Q: What does DFT-PBEsol give for Rb2HSeI [P21/m]?
A: The minimum optical phonon frequency ω_min at the Γ point (imaginary modes negative) is 25.13 cm^-1, the average high-frequency dielectric constant is 3.021 and the static refractive index n(0) averaged over directions is 1.738.

Task: estimate the DFT (r2SCAN) result for Ag2SiTeO6 [R3].
Answer: minimum optical phonon frequency ω_min at the Γ point (imaginary modes negative) 79.34 cm^-1

Q: What does DFT (r2SCAN) give for CsBeBrCl2 [Cc] ([100] axis strained by +2.4%, remaining dimensions unchanged)?
A: The minimum optical phonon frequency ω_min at the Γ point (imaginary modes negative) is 35.19 cm^-1, the average high-frequency dielectric constant is 2.516 and the static refractive index n(0) averaged over directions is 1.586.

Task: estimate the MACE-MPA-0 (machine-learned potential) result for Hf2W2N3 [Imm2].
Answer: minimum optical phonon frequency ω_min at the Γ point (imaginary modes negative) 65.15 cm^-1

Task: estimate the MACE-MPA-0 (machine-learned potential) result for BaScSiF [P4/nmm] (biaxial ε_∥ = -1.5%, (100) plane).
Answer: minimum optical phonon frequency ω_min at the Γ point (imaginary modes negative) 60.05 cm^-1

Q: What does DFT-PBEsol give for MgTiPdIn [F-43m]?
A: The minimum optical phonon frequency ω_min at the Γ point (imaginary modes negative) is 76.56 cm^-1.

Task: estimate the DFT-PBEsol result for Sr4As2ClBr [P2/m] (biaxial ε_∥ = -1%, (100) plane).
Answer: minimum optical phonon frequency ω_min at the Γ point (imaginary modes negative) 54.66 cm^-1

Task: estimate the DFT-PBEsol result for Ag2CdGeS4 [I-4] (biaxial ε_∥ = +2.25%, (001) plane).
Answer: minimum optical phonon frequency ω_min at the Γ point (imaginary modes negative) 27.49 cm^-1

Q: What does DFT (r2SCAN) give for chalcopyrite ZnGeSb2 (biaxial ε_∥ = +1.5%, (001) plane)?
A: The minimum optical phonon frequency ω_min at the Γ point (imaginary modes negative) is 55.75 cm^-1.

Task: estimate the DFT-PBEsol result for Zr4IrGa [I422].
Answer: minimum optical phonon frequency ω_min at the Γ point (imaginary modes negative) 68.62 cm^-1, phonon-limited basal-plane resistivity at 300 K 202.4 μΩ cm, phonon resistivity ρ_ph parallel to c at T = 300 K 49.07 μΩ cm, electron-phonon coupling strength λ 0.660 and average distance an electron travels between collisions at 300 K 1.878 nm

Task: estimate the DFT (r2SCAN) result for InGa2AlO6 [R-3] (biaxial ε_∥ = +0.75%, (0001) plane).
Answer: minimum optical phonon frequency ω_min at the Γ point (imaginary modes negative) 116.6 cm^-1, average high-frequency dielectric constant 3.762, static refractive index n(0) averaged over directions 1.940 and birefringence n_∥ − n_⊥ relative to the optic axis -0.163

Q: What does DFT-PBEsol give for GaAl2N3 [P3m1]?
A: The minimum optical phonon frequency ω_min at the Γ point (imaginary modes negative) is 145.2 cm^-1, the lattice thermal conductivity (κ_xx + κ_yy + κ_zz)/3 at 300 K is 130.1 W m-1 K-1, the κ_L perpendicular to c at 300 K is 156.8 W m-1 K-1, the κ_L along the c axis at 300 K is 76.77 W m-1 K-1 and the average κ_L at 300 K (isotopically pure) is 137.3 W m-1 K-1.

Q: What does MACE-MPA-0 (machine-learned potential) give for AgScGeO4 [I-4]?
A: The minimum optical phonon frequency ω_min at the Γ point (imaginary modes negative) is 55.34 cm^-1.

Q: What does DFT-PBEsol give for Au2B [P63/mmc]?
A: The minimum optical phonon frequency ω_min at the Γ point (imaginary modes negative) is 43.91 cm^-1, the phonon-limited basal-plane resistivity at 300 K is 15.31 μΩ cm, the phonon resistivity ρ_ph parallel to c at T = 300 K is 10.92 μΩ cm, the electron-phonon coupling strength λ is 0.497 and the average distance an electron travels between collisions at 300 K is 7.673 nm.

Q: What does DFT (r2SCAN) give for MgLaAg2 [R-3m]?
A: The minimum optical phonon frequency ω_min at the Γ point (imaginary modes negative) is 84.87 cm^-1.

Task: estimate the SevenNet-0 (machine-learned potential) result for NaLiSeO4 [I-4].
Answer: minimum optical phonon frequency ω_min at the Γ point (imaginary modes negative) 117.1 cm^-1